| crystal | method | remark | distance to the closest N atom at the energetically most favorable site [angstrom] | vertical distance above the outermost atom of the clean surface, at the minimum-energy site [angstrom] | Bader charge q in the most favorable site [e] | absolute value of the Hirshfeld-projected spin moment on the adatom, most stable site [Bohr magnetons] |
|---|---|---|---|---|---|---|
| single Cu adatom on monolayer h-BN under 1.5% of biaxial tension | r2SCAN+rVV10 | - | 2.09 | 2.13 | 0.01 | 0.82 |
| single Sn adatom on uncoated ZrN(100) | r2SCAN+rVV10 | the program warned about an electronic state | 2.23 | 2.04 | -0.55 | 0.00 |